Calculated properties

bare (111) face of platinum, tricarbonyl(trimethylenemethane)ruthenium adsorbed on a full inhibitor layer of (dimethylamino)trimethylsilane (bound by SiMe3(NMe2) → SiC5H14N* + ½ H2; 1.8 per nm²), lateral cell area: 1.67 nm²; transition-state theory on optB88-vdW//r²SCAN+rVV10 (remark: not checked against measurements; it binds more strongly between the inhibitors; rates may be too high at low temperature; with estimated vibrations); lg(k$_{des}$/s⁻¹), molecular desorption, T = 150 °C: 11.1; lg(k$_{des}$/s⁻¹), molecular desorption, T = 250 °C: 12.4
SiCl$_{4}$ adsorbed on AlN(10$\bar{1}$0) carrying a single NH$_{2}$ on every top-layer Al and a single H on every top-layer N, molecularly adsorbed at 1.08 per nm²; r²SCAN+rVV10; Q$_{Bader}$(adsorbate), net: -0.07 e; vacuum level shift upon adsorption: 2.50 eV
monoclinic ordered Hf$_{0.5}$Zr$_{0.5}$O$_{2}$ in Pc, W atom occupying a Hf lattice site (W$_{\mathrm{Hf}}$), net spin moment: 0 μB for charge +2, 1 μB for charge +1; HISS (remark: the host also self-traps holes; such barriers missed their lab check, and real ones can be far lower); classical barrier for hole capture at charge state +1 (configuration-coordinate diagram): 1.55 eV; hole capture barrier from Marcus theory (initial charge state +1): 1.31 eV
amorphous Al$_{2}$O$_{3}$ film surface with an areal OH density of 7.2/nm², reaction MoCl5 → MoCl4* + Cl* at a full inhibitor layer of 1,2,4-triazole (bound by triazole + OH* → C2H2N3* + H2O; 2.7 per nm²), lateral cell area: 1.11 nm²; HSE06-D3(BJ)//r²SCAN+rVV10 (remark: not checked against measurements; one patch of a glass that a learned potential made; the slab has a lower form); ΔE, separated reactants → adsorbed products: -1.79 eV
O adlayer on the Rh(111) surface, simulation cell of 1.01 nm² in the surface plane; rev-vdW-DF2; work function at a coverage of 7.9 per nm²: 6.42 eV; layer-averaged Bader charge of the adsorbates at a surface density of 7.9 nm⁻²: -0.70 e; work function at a coverage of 9.9 per nm²: 6.58 eV; layer-averaged Bader charge of the adsorbates at a surface density of 9.9 nm⁻²: -0.68 e; work function at a coverage of 11.9 per nm²: 6.73 eV; layer-averaged Bader charge of the adsorbates at a surface density of 11.9 nm⁻²: -0.67 e
an O vacancy with added H near the interface of amorphous HfO2 on amorphous InGa3Zn2O8, 2.0 Å into the amorphous HfO2 from interface 1; TASK (remark: one site in one model; shallow levels aren't counted; the passivant doesn't stay bonded at the defect; includes a wider rearrangement of the stack); stable charge state across the a-InGa$_{3}$Zn$_{2}$O$_{8}$ band gap: 3 e
initially bare cubic TaN(100), after replacing 5.2 N per nm² by 3 Cl each, 0.77 nm² cell; r²SCAN+rVV10 (remark: a rebuilt layer, which a real surface needn't reach; from a provisional projection; r2SCAN+rVV10's magnetism here may be an artefact; the slab may be too thin; the starting surface has a lower form); mean ICOHP of the intact Ta–N back bonds before modification, for surface Ta bonded to 1 Cl of the added atoms: -3.87 eV; final-state average ICOHP of the unbroken back bonds to N of surface Ta atoms having 1 added Cl neighbours: -3.89 eV
N adatom on Mo(110) precovered with 10.7 F atoms per nm², simulation cell of 1.12 nm² in the surface plane; RPBE//rev-vdW-DF2 (remark: the same calculation in rev-vdW-DF2 missed its lab check on clean surfaces; the layer rearranges into a higher form than its reference, and a lower one may exist; the layer has a lower arrangement that the search missed); formation energy (reference species: NH$_{3}$(g), H$_{2}$(g)): -0.32 eV; change in adsorbate binding energy from the clean surface (positive = weakened, negative = strengthened): 0.26 eV